DFT results

reaction Ru(cymene)(chd)* → Ru(cyclo[C(CH(CH3)2)CHCHC(CH2)CHCH])(chd)* + H* on Ru(0001) precovered with 3.8 NH per nm², 1.59 nm² cell, chd: 1,3-cyclohexadiene, cymene: p-cymene by optB88-vdW//rev-vdW-DF2 (remark: the same calculation in rev-vdW-DF2 missed its lab check on clean surfaces' barriers; any barrier to entering the layer is left out) → saddle-point energy with respect to the gaseous reactant -0.61 eV
the reaction MoCp(CO)2(NO)* → MoCp(CO)(NO)* + CO* on Mo(321) precovered with 1.8 (Cp) per nm², 1.67 nm² cell by optB88-vdW//rev-vdW-DF2 (remark: the same calculation in rev-vdW-DF2 missed its lab check on clean surfaces' barriers) → saddle-point energy with respect to the gaseous reactant -5.01 eV, ΔE_TS relative to the clean surface (gas-phase reference for both) 0.57 eV
AlH2F(ads) → AlHF(ads) + H(ads) on the Rh(111) surface by r2SCAN+rVV10//rev-vdW-DF2 (remark: the same calculation in rev-vdW-DF2 missed its lab check; the slab's lower magnetic state isn't used) → saddle-point energy with respect to the gaseous reactant -4.07 eV